Computed values

bare, unpassivated (100) MgO, C atom (bonded to H, 2 C and Zr; one of 5 alike) of intact adsorbed ZrCp(NMe2)3, coverage 0.71 per nm²
functional: PBEsol ΔSCF on r2SCAN+rVV10 geometries
remark: not checked against measurements; a bond of the surface opens
core-level C 1s binding-energy shift (relative to C bonded to H, 2 C and Zr in gaseous ZrCp(NMe2)3): -0.85 eV

the gas-phase dissociative ionization e⁻ + RhCp(SMe2) → RhCp⁺ + Me2S + 2 e⁻
functional: PBE0-D3(BJ)//ωB97X-D3(BJ)
remark: not checked against measurements; a ground state's spin is unsure
thermochemical threshold at 0 K: 7.91 eV